| crystal | case | method | remark | result |
|---|---|---|---|---|
| 3-cation-layer unsupported (112) slab of anatase TiO₂ (space group I41/amd) | clean surface | LDA on r2SCAN+rVV10 geometries | not checked against measurements; these methods wrongly put other TiO2 phases below rutile | formation energy from the bulk rutile polymorph (P42/mnm) 604.1 meV per cation; ΔE_bulk of the parent crystal vs. rutile (P42/mnm) -35.8 meV per cation |
| amorphous In-Ga-Zn oxide (In:Ga:Zn = 2:1:1) | Ga atom (bonded to 4 O; 3.21 Å from the defect) at interstitial H (charge +1; as a hydroxyl; nearest metals In at 2.6 Å, In at 2.7 Å, In at 2.7 Å, Zn at 2.8 Å and Ga at 3.2 Å) | DFT-r2SCAN | such values missed their lab check; a learned potential made the glass; the sign means little, as η is near 1 | nuclear quadrupole coupling constant C_Q of ⁷¹Ga 16.1 MHz; asymmetry parameter η of the electric field gradient tensor 0.93 |
| individual B adatom on the bare Ta-terminated (0001) face of θ-phase TaN | - | rev-vdW-DF2 | - | nearest-neighbor Ta distance at the lowest-energy site 2.19 angstrom; elevation above the unadsorbed surface's outermost atom at the energetically lowest site 1.36 angstrom; Bader charge at the lowest-energy site -1.12 e; size of the adatom's Hirshfeld spin moment at its lowest-energy binding site 0.00 μB |
| inward diffusion of H at the ferromagnetic Co(0001) surface | 2.1 H atoms/nm², from its most stable site on the surface to that up to 2.15 Å deep | rev-vdW-DF2 | - | overall activation barrier E_a (not ZPE-corrected) 0.98 eV; ZPE(TS) − ZPE(IS) 0.02 eV; pre-exponential factor at 300 °C 9.1e+12 s⁻¹ |
| amorphous oxide with a metal composition of In:Ga:Zn = 5:1:3 | O atom (bonded to 3 In and 1 Zn; 2.51 Å from the defect) at interstitial H (charge -1; as a hydroxyl; nearest metals Zn at 2.5 Å, Zn at 2.6 Å, Zn at 2.6 Å, In at 2.9 Å and In at 2.9 Å) | HSE06 on r2SCAN geometries | such values missed their lab check; a learned potential made the glass; metals trap two of the electrons, and in HSE06 such forms are almost never as stable as charge +1; includes a lasting rearrangement of the glass | NQCC C_Q for ¹⁷O 1.87 MHz |
| gaseous CoHI | - | PBE0-D3(BJ) | spin-orbit coupling is treated only roughly | dipole moment of the molecule, μ 1.49 D; energy of the highest occupied molecular orbital -7.55 eV; calculated E_gap (HOMO-LUMO) 3.59 eV; zero-point energy (ZPE) 14.3 kJ mol⁻¹; S°_298 288 J/(mol K); strongest infrared absorption peak, harmonic wavenumber 1872 cm⁻¹ |
| low-density amorphous InGaZnO₄ (5.24 g/cm³) | O atom (bonded to 1 In, 2 Ga and 1 Zn; 3.30 Å from the defect) at an O vacancy holding one H (charge -1; as H on metal; the missing O was bonded to 2 In and 2 Zn; nearest metals In at 1.5 Å, In at 2.1 Å, Zn at 2.5 Å, Zn at 2.6 Å and Ga at 3.9 Å) | HSE06 on r2SCAN geometries | such values missed their lab check; a learned potential made the glass; metals trap two of the electrons, and in HSE06 such forms are almost never as stable as charge +1 | NQCC C_Q for ¹⁷O 1.33 MHz |
| Al ad-cluster of 3 atoms on Si(111) with full H termination, one H to each top Si atom | most stable structure located, not reacted with the substrate | r2SCAN+rVV10 | this method missed its lab check; rests on an intact structure that is metastable against reacting with the surface | binding energy per atom relative to isolated adatoms (positive = bound) 0.75 eV; dissociation energy for loss of one atom as an isolated adatom 1.24 eV; per-atom energy with the bulk metal as zero 2.17 eV; binding energy per atom relative to free atoms (positive = bound) 1.57 eV |